chromium selenide bromide in #12, up-up-down magnetic order
functional: LDA
total magnetic moment per atom: 0.3 μ_B/atom

RhCo3Ag3Au in #115, using the RhCo3Ag3Cu cell parameters
functional: WC
total magnetic moment per atom: 0.7 μ_B/atom

Nb3WFe2 in #123, collinear AFM, moments changing sign from one (100) plane to the next
functional: SCAN
total magnetic moment per atom: 0.0 μ_B/atom

TlFeH6 in #148
functional: MS0
remark: not the ground state
total magnetic moment per atom: 0.1 μ_B/atom

FePt2Pd6 in #12
functional: PBEsol
total magnetic moment per atom: 0.6 μ_B/atom

Mn7PdN2 in P4/mmm
functional: PBEsol
remark: not the ground state; doubtful
total magnetic moment per atom: 0.7 μ_B/atom

CsErCdTe3 in Cmcm
functional: HSE06
total magnetic moment per atom: 0.5 μ_B/atom

NiFe3O6 in #65
functional: AM05
remark: not the ground state
total magnetic moment per atom: 0.6 μ_B/atom